Computed values

Formula & Symmetry & Theory & Remark & Magnetic moment per atom [μB/atom] \\
\hline
Sr2F5 & Ibam & r²SCAN & the magnetic order is undecided & 0.14 \\
ReBe16Sn15As32 & P-4 & r²SCAN & the magnetic order is undecided & 0.02 \\
Al2CS & Pna21 & r²SCAN & - & 0.00 \\
Li2HgSBr2 & Cmc21 & HSE06+D3 & - & 0.00 \\
SrBe8Cd7Sn16P32 & P-4 & r²SCANh & - & 0.00 \\
AuW7Se16 & Cm & r²SCAN+rVV10 & the magnetic order is undecided & 0.02 \\
Ag2MgSnSe4 & I-42m & r²SCAN & - & 0.00 \\
Ag2BiCuO4 & P1 & r²SCAN & - & 0.00 \\
ScOsP & R3 & r²SCAN & - & 0.00 \\
YCu2Si2 & I4/mmm & r²SCAN & - & 0.00 \\
La7YCu16O32 & C2 & HSE & the magnetic order is undecided & 0.00 \\
RbAlTe2 & I4/mcm & r²SCAN+rVV10 & - & 0.00 \\
RbTi3Te5 & P6/mmm & r²SCAN+rVV10 & - & 0.00 \\
TiSn5O12 & Cmmm & r²SCAN & - & 0.00 \\
YAgS2 & R3m & HSE06+D3 & - & 0.00 \\
PbTiO4 & I41/a & r²SCAN+rVV10 & - & 0.00 \\